Computed values

We ran AM05 on a neutral Cd vacancy (site 1 of 4) in Cd$_2$ZnSSe$_2$ in Pm (supercell size: 48 atoms, reference: pure elements) (remark: doubtful: it includes the strain energy of another functional's geometry) and found that its defect formation enthalpy ΔH$_f$ is 3.31 eV.
When a neutral Al-on-Rh antisite in RhCo3Al4 in P4/mmm (32-atom cell, from the pure elements) is calculated with GGA-PBEsol (remark: doubtful), the defect formation enthalpy ΔH$_f$ is 2.61 eV.
When a neutral Cu vacancy in BaCuZnAl in R3m (supercell size: 32 atoms, reference: pure elements) is calculated with HSE (remark: doubtful: it includes the strain energy of another functional's geometry), the defect formation enthalpy ΔH$_f$ is 0.81 eV.
When neutral interstitial Te in Hg$_2$Zn$_3$Se$_2$Te$_3$ in Cm (supercell size: 30 atoms, reference: pure elements) is calculated with GGA-PBEsol, the defect formation enthalpy ΔH$_f$ is 2.03 eV.
We ran PET-OMAD-S (machine-learned potential) on neutral interstitial Sn in PdAg$_5$Sn$_2$ in P3m1 (supercell size: 32 atoms, reference: pure elements) (remark: doubtful: the cell, or its vacuum, may be too small for this result) and found that its defect formation enthalpy ΔH$_f$ is 1.55 eV.
When a neutral Pt vacancy (5-fold site) in Y2CrPt3Si4 in P-4m2 (30-atom cell, from the pure elements) is calculated with PET-OMat-S (machine-learned potential), the defect formation enthalpy ΔH$_f$ is 2.78 eV.
We ran HSE on a neutral vanadium-on-Se antisite in V$_5$Se$_2$S$_2$ in C2/m (supercell size: 27 atoms, reference: pure elements) (remark: doubtful: it includes the strain energy of another functional's geometry) and found that its defect formation enthalpy ΔH$_f$ is 3.21 eV.
When a neutral In-on-Pd antisite in PdNiIn$_2$Bi in P3m1 (supercell size: 30 atoms, reference: pure elements) is calculated with GGA-PBEsol, the defect formation enthalpy ΔH$_f$ is 1.83 eV.